When CCHCHCHC adspecies on the Al termination of Al₃Ti(110) is calculated with r2SCAN+rVV10//rev-vdW-DF2 (remark: the same calculation in rev-vdW-DF2 missed its lab check), the ΔEf [CH₄(g)/H₂(g) reference] is 7.04 eV.
We ran r2SCAN meta-GGA on the substitutionally Bi-doped Σ5 (310)[001] symmetric tilt GB in fcc Cu (GB area per Bi atom 0.20 nm², pulled perpendicular to the GB at 0 K with Poisson contraction suppressed, GBs spaced 12 Å apart in a 40-site bicrystal of minimum transverse size 3.6 Å, strain referred to the length L0 of the pure bicrystal) and found that its distance between the Cu-Cu neighbours that the load stretches most (at the highest stress) is 3.36 Å, its radius of the largest void, to the nearest nucleus (at the highest stress) is 2.1 Å and its largest lateral slip between neighbouring atoms (at the highest stress) is 0.2 Å.
When gaseous SeCl3⁺ (singlet, cation of: selenium trichloride) is calculated with ωB97X-D3(BJ), the ZPE correction is 0.122 eV.
When *CH₃OH → *CH₃O + *H on theta-CuAl₂(001) (Al-terminated) is calculated with harmonic transition-state theory on r2SCAN+rVV10//rev-vdW-DF2 (remark: the same calculation in rev-vdW-DF2 missed its lab check on barriers), the log₁₀ of the forward rate constant kf (s⁻¹) at 200 °C is 10.9, the log₁₀ of the forward rate constant kf (s⁻¹) at 300 °C is 11.3, the log₁₀ of the forward rate constant kf (s⁻¹) at 400 °C is 11.5, the 300 °C reverse rate constant per site at unit coverages, log10(k/s⁻¹) is 1.0 and the log₁₀ of the surface reaction probability per collision from the gas phase at 300 °C is 0.0.
We ran ωB97M-V/SMD//B3LYP-D4 with no outer waters on aqueous-phase [Ga(CH₄N₂S)(H₂O)₅]3+ (octahedral, singlet, ligand bound by 1 S; ligand, in any protonation state: thiourea) and found that its intrinsic atomic orbital (IAO) charge of the Ga atom is 1.21 e, its intrinsic atomic orbital charge on the thiourea ligand is 0.54 e, its mean IAO charge of the aqua ligands is 0.25 e and its IAO partial charge of the most positively charged hydrogen atom is 0.457 e.
We ran PBEsol ΔSCF on r2SCAN+rVV10 geometries on a surface F atom (bonded to 2 Hf; level with the surface's top heavy atom; one of 4 alike) of fluorinated monoclinic HfO₂(001) with 7.6 × 10¹⁴ bridging F atoms/cm² (remark: its lab check passed, but had no case like this; one of several forms of this termination; the surface is metastable, as it has a lower form) and found that its F 1s core-electron binding energy (CEBE) relative to vacuum after calibration to a single measured line is 690.87 eV.
We ran RPBE//r2SCAN+rVV10 on the reaction O-H* + HfCl4 → O-HfCl3* + HCl (first ligand exchange) on Si(111), with one OH on each top Si atom (1.15 nm² cell) (remark: not checked against measurements) and found that its adsorption energy of the reactant before it reacts (negative values mean binding) is 0.71 eV, its reaction energy after desorption of the gaseous product, relative to the separated reactants is 0.07 eV, its ΔE_rxn from the separated reactants to the adsorbed products, prior to desorption is 0.56 eV and its product desorption energy is -0.49 eV.
When Hᵢ-Oᵢ in bixbyite indium sesquioxide (most stable configuration of each charge state) is calculated with r2SCAN meta-GGA (remark: not checked against measurements), the lowest principal elastic dipole moment at charge +1 and EF = Ev (positive sign: defect expands the lattice) is 9.4 eV, the elastic dipole tensor, middle principal component, q = +1, EF at VBM, positive if the defect expands the lattice is 11.9 eV and the highest principal component of the elastic dipole tensor, P_max (charge state +1, Fermi level at the valence band maximum, positive for expansion of the host) is 15.3 eV.
When the reaction SiN(C(CH3)(NCH3))(CH3)* → Me-amd* + Si* on Si-terminated IrSi(011) (axes b < a < c) (Me-amd: N,N'-dimethylacetamidinate) is calculated with harmonic transition-state theory on r2SCAN+rVV10//rev-vdW-DF2 (remark: the same calculation in rev-vdW-DF2 missed its lab check on barriers), the log₁₀ of the forward rate constant kf (s⁻¹) at 200 °C is 1.4, the log₁₀ of the forward rate constant kf (s⁻¹) at 300 °C is 3.4, the log₁₀ of the forward rate constant kf (s⁻¹) at 400 °C is 4.8 and the 300 °C reverse rate constant per site at unit coverages, log10(k/s⁻¹) is 6.3.
When one Kr atom in organosilica glass (SiCOH) with Si:CH3 = 3:1 (model composition Si₃₀C₁₀O₅₅H₃₀) (deepest energy well in a single cell, centered 2.65 Å from the closest atom of the undisturbed matrix, with a closest contact of 2.87 Å between Kr and H) is calculated with PBE0-D3(BJ) on r2SCAN+rVV10 geometries (remark: not checked against measurements; the glass is a bond-switching model), the energy of solution from the gas phase (negative if energetically favourable) is -0.25 eV.
We ran rev-vdW-DF2 on a supported Co_3 cluster on 1L HfS₂ (1T polytype) (not reacted with the substrate) (remark: the same calculation in r2SCAN+rVV10 missed its lab check; rests on an intact structure that is metastable against reacting with the surface) and found that its energy of the heaped or upright form less the flat-lying form is 2.06 eV.
We ran HSE06 on r2SCAN+rVV10 geometries on Ca-doped tetragonal (P42/nmc) ZrO₂ with Ca on 3.12% of cation sites and compensating vacancies on 1.56% of O sites (epitaxial constraint: polar phase (111), biaxial strain +3%, orientation of lowest energy for this phase, 1 SQS, Zr₃₁CaO₆₃) (remark: the same calculation in r2SCAN+rVV10 missed its lab check; the tetragonal cell is distorted, and is tetragonal only on average) and found that its energy relative to the polar orthorhombic Pca2_1 film is -4.3 meV per formula unit.